Computed values

At the r2SCAN-D4//ωB97X-D3(BJ) level, the gas-phase ion-pair formation e⁻ + i-C3F7I → CF3CFICF2⁺ + F⁻ + e⁻ (parent molecule: heptafluoro-2-iodopropane) (remark: not checked against measurements) shows a 0 K thermochemical threshold energy of 10.00 eV.

At the rev-vdW-DF2 level, BO adsorbed on the Si-terminated CoSi$_2$(111) surface shows a nearest-neighbour B_ads–Co_surf distance of 1.92 angstrom and a length of the B–O bond in the adsorbed state of 1.23 angstrom.

At the transition-state theory on CCSD(T)//ωB97M-V level, the gas-phase reaction Ta(NEt)Et3 → Ta(NEt)HEt2 + C2H4 (remark: not checked against measurements; the saddle lies below the separated products) shows a log10 of the HPL rate constant k∞ in s⁻¹ at 200 °C of -1.2, a log10 of the HPL rate constant k∞ in s⁻¹ at 300 °C of 1.1 and a log10 of the HPL rate constant k∞ in s⁻¹ at 400 °C of 2.7.

According to a mean-field microkinetic model on rev-vdW-DF2 (worse than guessing on published processes), thermal ALD of RuSi on Ru/Si-terminated CsCl-type RuSi(110) from Ru(acac)3, then Si3H8 (doses: 10 Pa for 2 s then 100 Pa for 10 s, with 5 s purges, acac: acetylacetonate) (remark: this model missed its lab check; the model has no sink for the precursor's carbon, so any that stays limits growth; saturation is unsure, as dense layers rebuild the surface; no growth of RuSi, with solid SiO2 favoured; that may be false, as this functional puts deposition too far uphill) has a net GPC (Ru, 100 °C) of 0.00 atoms/nm², a net GPC (Si, 100 °C) of 0.00 atoms/nm², a net GPC (Ru, 200 °C) of 0.00 atoms/nm², a net GPC (Si, 200 °C) of 0.00 atoms/nm², a net GPC (Ru, 300 °C) of 0.00 atoms/nm² and a net GPC (Si, 300 °C) of 0.00 atoms/nm².

At the LAK level, Zr$_5$AgIn$_3$ [P6$_3$/mcm] (r2SCAN structure) shows a ⟨v$_F$⟩ of 3.18 ×10⁵ m/s.

According to r2SCAN+rVV10//rev-vdW-DF2, the (001) Rh$_2$Si surface [Pnma] (outer planes as cut: Rh/Si/Rh/Rh at depths of 0.0/0.3/0.9/1.7 Å, axes: 5.5 × 3.9 × 7.4 Å) (remark: not checked against measurements) has a work function φ of 4.81 eV.

According to rev-vdW-DF2, a V_Se+V_Se pair on adjacent sites of one surface sublayer in unsupported monolayer 1T-HfSe$_2$ (remark: a shallow level, mostly set by the cell's size; depends on the cell's size; an unsure charge correction; such values missed their lab check) has an ε(+1/+2) − E$_v$ of 0.10 eV, an E$_c$ − ε(+1/+2) of 0.47 eV and a CTL (+2/+1) w.r.t. vacuum of -5.60 eV.

At the LAK on r2SCAN geometries level, an O atom (bonded to 2 In and 1 Ga; 3.20 Å from the defect) at interstitial H (charge -1; as H on metal; nearest metals In at 1.8 Å, Ga at 2.7 Å, Zn at 2.9 Å, Ga at 2.9 Å and In at 2.9 Å) in amorphous InGaZnO$_4$ quenched at 3 K/ps (remark: such values missed their lab check; a learned potential made the glass; usually not the lowest form at this charge; includes a lasting rearrangement of the glass) shows a C_Q (e²qQ/h) of ¹⁷O of 5.01 MHz.

At the PBEsol level, HfO$_2$, tetragonal, S.G. P42/nmc, 37.5% of cation sites occupied by Sn (stress-free, one quasi-random Hf20Sn12O64 cell) (remark: the same calculation in r2SCAN+rVV10 missed its lab check; the tetragonal cell is distorted, and is tetragonal only on average; linear only in small fields) shows a mean static dielectric constant at fixed strain of 35.5, a smallest principal component of the clamped static dielectric tensor of 17.4, an ε$_2$^S (static, ε$_1$^S ≤ ε$_2$^S ≤ ε$_3$^S, principal values) of 41.7 and an ε$_{max}$^S (static, largest principal value) of 47.5.

At the RPBE ΔSCF on r2SCAN+rVV10 geometries level, a Si atom (in C3H9Si; bonded to 3 C, and to Ir of the surface) of reacted SiHMe3 (split into C3H9Si (on Ir) and H (on Ir)) on adsorbate-free Ir(111) (coverage 0.98 per nm²) (remark: its lab check passed, but had no case like this; other products may be lower) shows a Si 2p3/2 core-electron binding energy (CEBE) from E$_F$ on a scale anchored to one measured line of 99.05 eV.

At the r2SCAN+rVV10 level, the reaction O-H* + SiMe3(OEt) → O-SiMe3* + EtOH (first ligand exchange) on hydroxylated α-Al$_2$O$_3$(0001) with 15.3 bridging OH/nm² (1.37 nm² cell) (remark: not checked against measurements) shows an energy of adsorption before reaction, with negative values for bound states of -0.82 eV, an energy of the separated products relative to the separated reactants of 1.58 eV, an energy of reaction from isolated reactants to isolated products, at the best site identified of -0.04 eV, a reaction energy from separated reactants to adsorbed products, before desorption of 0.80 eV and an energy required to desorb the gaseous product of 0.79 eV.

At the ωB97M-V/SMD//B3LYP-D4 level, the third intermediate in the aqueous cleavage of the Si-O bond of SiF3-OSi(OH)F2 (a cluster model of SiO2) by HF (3 further explicit waters, etchant at 1 mol/L, associative path; at this point: adduct) shows a Si-O WBO (bond to leaving group) of 0.36, an intrinsic atomic orbital partial charge on the central silicon atom of 2.01 e and an IAO-derived partial atomic charge on the O being displaced of -0.87 e.

According to r2SCAN+rVV10, a free-standing (112) slab of tetragonal (P42/nmc) HfO$_2$ with 8 cation layers (indexed on a 3.6 × 3.6 × 5.2 Å cell, bare) (remark: not checked against measurements; it may have no barrier to the lower form; only metastable) has an average cation Bader charge in cation layer 1 (counted from the surface with the higher vacuum level) of 2.59 e, an average cation Bader charge in cation layer 2 (counted from the surface with the higher vacuum level) of 2.66 e, an average cation Bader charge in cation layer 3 (counted from the surface with the higher vacuum level) of 2.67 e, an average cation Bader charge in cation layer 4 (counted from the surface with the higher vacuum level) of 2.68 e, an average cation Bader charge in cation layer 5 (counted from the surface with the higher vacuum level) of 2.68 e and an average cation Bader charge in cation layer 6 (counted from the surface with the higher vacuum level) of 2.67 e.

At the harmonic transition-state theory on r2SCAN+rVV10//rev-vdW-DF2 level, the loss of one Cl atom from adsorbed Al(CH$_3$)Cl$_2$ to the Al/Ir-terminated IrAl(110) surface, leaving Al(CH$_3$)Cl* and Cl* (remark: the same calculation in rev-vdW-DF2 missed its lab check on barriers) shows a log10 of the forward rate coefficient in s⁻¹ at 200 °C of 11.8, a log10 of the forward rate coefficient in s⁻¹ at 300 °C of 12.0, a log10 of the forward rate coefficient in s⁻¹ at 400 °C of 12.2, a log10 of the reverse reaction rate per site in s⁻¹ at unit coverages and 300 °C of 11.8 and a log10 of the reactive sticking probability at 300 °C of 0.0.

At the PBEsol ΔSCF on r2SCAN+rVV10 geometries level, an I atom (bonded to 2 Ni and Al of the surface; one of 3 alike) of reacted SiI4 (split into Si (on Al and Ni) and 4 × I (on Al and Ni)) on bare NiAl(110) (coverage 1.08 per nm²) (remark: not checked against measurements; other products may be lower) shows a chemical shift of the iodine 3d5/2 binding energy relative to iodine bonded to silicon in SiI$_4$ vapour, corrected by adding the work function of the adsorbate-free surface of -1.75 eV.

At the r2SCAN+rVV10 level, the band of the rock of SbH2 bonded to Ge (one mode per cell) at the reacting site after the step SbH3(g) → SbH2* + H* (at the two atoms of one dimer (bare Ge and bare Ge)) on Si(001)-2×1 with all other surface sites capped by H (2.4 nm² cell) (remark: not checked against measurements; this method's intensities are noisy on Si and Ge, and weak ones by twofold or more; the product may have lower forms) shows a per-cell infrared absorption intensity for light polarized normal to the surface of 2.5 km/mol.

At the LDA on r2SCAN+rVV10 geometries level, an unsupported 6-cation-layer Hf$_{0.5}$Zr$_{0.5}$O$_2$ (001) slab cleaved from the monoclinic P21/c phase (Hf and Zr in alternate planes, with 2 × (O added as a peroxide) on each face per 27 Å² cell) (remark: not checked against measurements) shows a surface energy γ (mean of both faces, relative to the crystal and free O2 at 0 K) of 1.75 J/m2, a relative energy (references: bulk monoclinic P21/c and free O$_2$, 0 K) of 484.6 meV per cation, a parent-crystal ΔE vs. bulk monoclinic (P21/c) of 0.3 meV per cation, an energy of the peroxide-bearing film minus that of the bare film and the O$_2$ consumed, per added O of -0.129 eV and a magnitude of the vacuum-level step across the film of 0.03 eV.

According to optB88-vdW//rev-vdW-DF2, tetragonal WSi$_2$ has a Δ$_f$H at T = 298 K within the harmonic approximation of -0.181 eV atom⁻¹.

At the PBEsol ΔSCF on r2SCAN+rVV10 geometries level, a surface Ru atom (bonded to 6 Al and 4 Ru, and to C of the adsorbate; 0.1 Å above the adsorbate-free surface's top heavy atom; one of 2 alike) beside intact adsorbed RuCp2 on clean RuAl(110) slab (coverage 1.00 per nm²) (remark: its lab check passed, but had no case like this; at best metastable, as a reacted form is lower) shows a binding energy offset of the ruthenium 3d5/2 photoemission peak from the substrate's own peak of 0.00 eV.

According to transition-state theory on optB88-vdW//r2SCAN+rVV10 (no better than guessing on published processes), the initial uptake of SiHCl3 with no inhibitor on pristine p(2×2) Ge(100) with tilted dimers versus an amorphous SiO$_2$ surface with a coverage of 4.1 OH per nm² (precursor at 10 Pa) (remark: r2SCAN+rVV10 missed its lab check on sticking probabilities; first steps on ideal surfaces, not a film's selectivity; one patch of a glass that a learned potential made; the limits are for a further step that takes 1 s or no time; the slab has a lower form; this approach missed its lab check on selectivity) has a lower bound of the common logarithm of the bare Ge to SiO$_2$ uptake-rate ratio at T = 400 °C of 1.1, a lower bound of the common logarithm of the bare Ge to SiO$_2$ uptake-rate ratio at T = 500 °C of -0.4, a lower bound of the common logarithm of the bare Ge to SiO$_2$ uptake-rate ratio at T = 600 °C of -1.5, an upper bound of log₁₀ of the uptake rate on bare germanium relative to SiO$_2$ at 400 °C of 2.6, an upper bound of log₁₀ of the uptake rate on bare germanium relative to SiO$_2$ at 500 °C of 2.5 and an upper bound of log₁₀ of the uptake rate on bare germanium relative to SiO$_2$ at 600 °C of 2.4.

At the r2SCAN+rVV10//rev-vdW-DF2 level, CHCHCO* → CHCHC* + O* on Rh(211) (remark: the same calculation in rev-vdW-DF2 missed its lab check; the slab's lower magnetic state isn't used) shows a forward activation barrier from the adsorbed reactant of 0.89 eV.

According to optB88-vdW//rev-vdW-DF2, CH$_3$NCH$_2$* → CH$_3$NCH* + H* on Mo(321) (remark: the same calculation in rev-vdW-DF2 missed its lab check) has a forward activation barrier from the adsorbed reactant of 0.49 eV and a saddle-point energy with respect to the gaseous reactant of -2.09 eV.

According to HSE06 on r2SCAN geometries, an In atom (bonded to 6 O; to 5 O without the defect; 2.70 Å from the defect) at interstitial H (charge +1; as a hydroxyl; nearest metals Ga at 2.4 Å, Zn at 2.6 Å, In at 2.7 Å, Ga at 2.8 Å and In at 2.9 Å) in amorphous In-Ga-Zn oxide (In:Ga:Zn = 2:2:1) (remark: such values missed their lab check, which had only other elements; a learned potential made the glass) has a ¹¹⁵In C_Q of -383 MHz.

At the PBEsol ΔSCF on HSE06 geometries level, a Si atom (bonded to 1 O at 1.65 Å, 1 Br at 2.24 Å and 2 Si at 2.29 to 2.31 Å; bonded to the added Br; 0.8 Å into the Si from the Si/SiO2 interface at the channel's upper face) at a Si dangling bond (backed by two Si and one O) with added Br (charge 0; 0.2 Å into the Si from the Si/SiO2 interface at the channel's upper face) in a stack of HfO$_2$/SiO$_2$ gate stack on Si(001) (remark: atoms' shifts narrowly missed their lab check; one small model of the interface; the frozen core made Si's shifts 12% too large in test molecules) shows a defect-induced shift in the Si 2p binding energy of the same atom of 0.57 eV, a Si 2p chemical shift due to initial-state effects, relative to the same atom in the defect-free system of 0.70 eV and a final-state contribution to the Si 2p core-level shift relative to the same atom without the defect of -0.13 eV.